Computed values

InN$_{7}$Sc$_{6}$ (R$\bar{3}$, #148), neutral Sc vacancy, 28-atom cell by rSCAN (remark: doubtful: the moment doesn't fit the electron count, so bands are partly filled on this k-mesh) => net spin moment of the cell 1.887 μB, largest spin moment on one atom 0.393 μB
Br$_{4}$Rb$_{2}$Se (I4/mmm, #139), Te atom occupying a Br lattice site, 1 in 16 by r²SCAN => net spin moment of the cell 1 μB, largest spin moment on one atom 0.290 μB